With r2SCAN, we obtain for KMgCl3 (P4/mbm) a high-frequency dielectric constant ε∞ of 2.67, a lowest Γ-point optical vibrational wavenumber of 47 cm-1, an ω_max(Γ) with LO–TO splitting of 349 cm-1 and a mean infrared-active phonon frequency of 69 cm-1.